DFT results

Ta5Ru6In [P2/m] | r2SCAN | real part of the dielectric constant at a wavelength of 633 nm: 15 | optical dielectric constant (imaginary part, 633 nm): 25